Computed values

anti-CdI2-type Ti2O (space group P-3m1), (01-12) surface | DFT-PBEsol | work function: 3.61 eV
trigonal LiCuAl(0001) surface (space group P-3m1) | DFT-r2SCAN | work function: 3.09 eV
tetragonal W2MoN3(110) surface (space group P4/mmm) | DFT-r2SCAN | work function: 3.95 eV
tetragonal Fe5Ni3(110) surface (space group P4/mmm) | DFT-r2SCAN | work function: 4.89 eV